Compound; Symmetry; Case; Functional; Remark; Formation energy [eV]
PtSbAs; No. 198; neutral Pt-on-As antisite defect (Pt_As), 48-site supercell, all Δμ = 0 relative to the elemental phases; PET-OMAD-S+D3(BJ) (machine-learned potential); -; 1.91
RuPdSi4; R-3m; neutral Ru-on-Pd antisite, 24-atom cell, from the pure elements; r2SCAN; -; 0.04
HfRh2Ga; No. 123; neutral N at an interstitial site (N_i), 32-site supercell, all Δμ = 0 relative to the elemental phases; vdW-DF-cx; doubtful: it includes the strain energy of another functional's geometry; -0.19
W2TiSi2C5; No. 156; neutral vacant W site (Va_W) (site 1 of 2), 40-site supercell, all Δμ = 0 relative to the elemental phases; PBEsol; -; 2.57
In2GaAl3N6; No. 6; neutral vacant In site (Va_In) (site 2 of 2), 24-site supercell, all Δμ = 0 relative to the elemental phases; r2SCAN+D4; -; 5.97
Ti2TaSi6; C222; neutral Ta-on-Ti antisite, 36-atom cell, from the pure elements; HSE06; doubtful: it includes the strain energy of another functional's geometry; -0.05
YIn2SnSe4; No. 10; neutral Se-on-Sn antisite defect (Se_Sn), 32-site supercell, all Δμ = 0 relative to the elemental phases; HSE06; doubtful: it includes the strain energy of another functional's geometry; 1.32
BaScAuSe3; No. 11; neutral Au-on-Se antisite defect (Au_Se) (next to 3 Au, 2 Ba and 1 Sc), 24-site supercell, all Δμ = 0 relative to the elemental phases; r2SCAN+SOC; doubtful: it includes the strain energy of another functional's geometry; 1.94
HfPd4In3; No. 139; neutral vacant Pd site (Va_Pd), 32-site supercell, all Δμ = 0 relative to the elemental phases; r2SCAN; -; 1.29
HfPt8; No. 139; neutral vacant Pt site (Va_Pt) (next to 2 Hf and 10 Pt), in the platinum-rich limit, using a cell of 27 atoms; r2SCAN; -; 1.01
Mg3Y3IrPt2; P31m; neutral Ir interstitial, 27-atom cell, from the pure elements; r2SCAN; -; 1.71
LaAu4Ga3; P4/mmm; neutral Au-on-Ga antisite (8-fold site), 32-atom cell, from the pure elements; PBEsol; -; 0.93
Ag7Cu; No. 139; neutral vacant Cu site (Va_Cu), in the silver-rich limit, using a cell of 32 atoms; PBEsol; -; 0.94
Ti3WRu4; No. 166; neutral vacant Ru site (Va_Ru) (next to 7 Ti and 1 W), 32-site supercell, all Δμ = 0 relative to the elemental phases; optPBE-vdW; doubtful: it includes the strain energy of another functional's geometry; 1.45
Ti2CoNiSi2; No. 26; neutral Co-on-Ni antisite defect (Co_Ni), 24-site supercell, all Δμ = 0 relative to the elemental phases; HSE06; doubtful: it includes the strain energy of another functional's geometry; 0.65
La2Cu6P3; No. 157; neutral P-on-Cu antisite defect (P_Cu) (7-fold site), 33-site supercell, all Δμ = 0 relative to the elemental phases; r2SCAN; -; 0.41
Ba3Hf2VO9; No. 164; neutral vacant O site (Va_O) (next to 2 Hf), 30-site supercell, all Δμ = 0 relative to the elemental phases; LDA; doubtful: it includes the strain energy of another functional's geometry; 6.71
V4W5; No. 139; neutral W-on-vanadium antisite defect (W_V), in the tungsten-rich limit, using a cell of 27 atoms; vdW-DF2; doubtful: it includes the strain energy of another functional's geometry; 0.28
In2Ga2Al3As7; No. 8; neutral Ga-on-Al antisite defect (Ga_Al) (site 3 of 3), 56-site supercell, all Δμ = 0 relative to the elemental phases; PET-OMat-S (machine-learned potential); -; 0.31
HfV3O8; Cm; neutral V vacancy (site 1 of 3), 36-atom cell, from the pure elements; r2SCAN+D3(BJ); doubtful: it includes the strain energy of another functional's geometry; 4.68
B6P5As; Cm; neutral P vacancy (site 4 of 5), 24-atom cell, from the pure elements; MACE-MPA-0 (machine-learned potential); doubtful: the cell, or its vacuum, may be too small for this result; 3.75
In3GaAl4P8; No. 6; neutral vacant P site (Va_P) (site 2 of 8), 32-site supercell, all Δμ = 0 relative to the elemental phases; HSE06; doubtful: it includes the strain energy of another functional's geometry; 4.04
SrFe2PAs; No. 107; neutral vacant Fe site (Va_Fe), 25-site supercell, all Δμ = 0 relative to the elemental phases; PBEsol; -; 1.17
SrAg2GaGe; No. 107; neutral Ge self-interstitial (Ge_i), 25-site supercell, all Δμ = 0 relative to the elemental phases; r2SCAN; -; 1.77
CsGeO6I; No. 149; neutral F at an interstitial site (F_i), 27-site supercell, all Δμ = 0 relative to the elemental phases; BLYP; doubtful: it includes the strain energy of another functional's geometry; 0.16
TiTa2Nb3C3; No. 146; neutral N at an interstitial site (N_i), 36-site supercell, all Δμ = 0 relative to the elemental phases; r2SCAN; -; -2.56
YNi3AlB; No. 191; neutral vacant Y site (Va_Y) (next to 6 Al, 12 Ni and 2 Y), 36-site supercell, all Δμ = 0 relative to the elemental phases; MACE-MPA-0 (machine-learned potential); -; 1.44
TaAl2C2; No. 194; neutral B at an interstitial site (B_i), 40-site supercell, all Δμ = 0 relative to the elemental phases; r2SCAN; doubtful: it includes the strain energy of another functional's geometry; 1.74
laitakarite (Bi4Se2S); -; neutral B at an interstitial site (B_i), 28-site supercell, all Δμ = 0 relative to the elemental phases; rVV10; -; 2.53
Ti6Al2O; No. 225; neutral vacant Ti site (Va_Ti), 36-site supercell, all Δμ = 0 relative to the elemental phases; SCAN+rVV10; doubtful: it includes the strain energy of another functional's geometry; 2.65
Sc4IrNiCu2; No. 166; neutral vacant Ir site (Va_Ir), 32-site supercell, all Δμ = 0 relative to the elemental phases; r2SCAN+SOC; doubtful: it includes the strain energy of another functional's geometry; 2.97
Nb2F5; Im-3m; neutral Nb vacancy, 42-atom cell, Nb-rich; HSE06; doubtful: it includes the strain energy of another functional's geometry; 4.39